Calculated properties

gas-phase silyl group transfer between MoI₄ and Si₂H₆ producing Mo(SiH₃)I₃ and SiH₃I by ωB97M-V on a saddle from the learned potential OrbMol-v2 (remark: not checked against measurements; DFT didn't confirm this saddle) -> transition-state electronic energy relative to the separated reactants (triplet path) 81.7 kJ/mol
GaN(101̄0) (clean surface), etch step (*N)2(*NH)GaBr → the surface without it + GaBr(g) (GaBr leaving; once the site has reacted with 1 HBr), lateral cell size: 0.99 nm² by HSE06-D3(BJ)//r²SCAN+rVV10 -> calculated gap of the thin slab with its surface states (before the step) 2.90 eV, highest occupied level of the slab (before the step, relative to vacuum) -6.81 eV, lowest unoccupied level of the slab (before the step, relative to vacuum) -3.91 eV, calculated gap of the thin slab with its surface states (after the step, with any gaseous product gone) 1.06 eV, highest occupied level of the slab (after the step, with any gaseous product gone, relative to vacuum) -5.80 eV, lowest unoccupied level of the slab (after the step, with any gaseous product gone, relative to vacuum) -4.75 eV
reaction MoOCl₄* + Si* → MoOCl₃* + SiCl* on Si-terminated Mo₃Si(110) precovered with 8.9 Si per nm², periodic surface cell of 1.35 square nanometres by optB88-vdW//rev-vdW-DF2 (remark: the same calculation in rev-vdW-DF2 missed its lab check on clean surfaces' barriers; only an estimate, as no saddle converged; it binds differently on the clean surface) -> energy of the transition state less that on the clean surface, both relative to the gas 1.00 eV
(001)-oriented monoclinic HfO₂ on amorphous SiO₂, added Al atom (bonded to 5 O at 1.77 to 2.00 Å; 1.0 Å into the monoclinic HfO2 from the interface) at an O vacancy with 2 Al in place of 2 Hf beside it (charge +2; 1.2 Å into the monoclinic HfO2 from the interface) in a stack by PBEsol ΔSCF on HSE06 geometries (remark: atoms' shifts narrowly missed their lab check; one small model of the interface; atoms move off their sites) -> core-level Al 2p binding energy (from the valence band maximum of monoclinic HfO2, calibrated to one measured line) 73.73 eV
H/Si(111) (initially one H atop each surface Si) with 2.6 × 10¹⁴ cm⁻² of added HF, recoil ejection of Si2HF3 from the surface, 1.15 nm² cell, 0 K, one simulation of a 15.97 eV kick along the outward normal to the whole Si₂HF₃ unit, which is anchored by 2 Si-Si bonds and whose Si sits 2.96 Å below the top atom by r²SCAN molecular dynamics -> rise of the Si2HF3 (at 10.3 fs) 0.530 Å, rise of the Si2HF3 (at 20.8 fs) 1.05 Å, rise of the Si2HF3 (at 31.3 fs) 1.54 Å, rise of the Si2HF3 (at 41.8 fs) 2.00 Å, rise of the Si2HF3 (at 55.3 fs) 2.55 Å, rise of the Si2HF3 (at 67.3 fs) 3.01 Å
reactant adduct of the vapor-phase abstraction step Ta(CH₃O)₅ + O → Ta(CH₃O)₄(HCHO) + OH, S = 1 by PBE0-D3(BJ)//ωB97X-D3(BJ) (remark: not checked against measurements) -> enthalpy at 298 K relative to the separated reactants -75.5 kJ/mol
amorphous oxide with a metal composition of In:Ga:Zn = 10:1:1, H atom (of a hydroxyl; nearest O at 0.974 and 2.27 Å; its O has In at 2.14 Å (which has 6 O), In at 2.20 Å (5 O), In at 2.39 Å (6 O)) at an O vacancy holding two H (charge +2; as one H on metal and a hydroxyl; the missing O was bonded to 2 In and 1 Ga; nearest metals Ga at 1.8 Å, In at 2.0 Å, In at 2.3 Å, In at 3.2 Å and In at 3.5 Å) by LAK on r²SCAN geometries (remark: such values missed their lab check, which had only other elements; a learned potential made the glass) -> quadrupole coupling C_Q of ²H 0.271 MHz, field-gradient asymmetry η 0.04
Se-substituted AlAs (F-43m, 1.56% Se occupancy on the As site, 3.4×10²⁰ cm⁻³), neutral dopants arranged periodically, fixed undoped r2SCAN cell, without spin-orbit interaction by LAK on r²SCAN geometries (remark: not checked against measurements) -> shift of the valence band edge on doping (aligned at the host's cores) -0.024 eV, spectral weight kept by the valence band edge 98 %, share of the valence band edge on Se 0.4 %, shift of the conduction band edge on doping (aligned at the host's cores) -0.027 eV, spectral weight kept by the conduction band edge 98 %, share of the conduction band edge on Se 1.8 %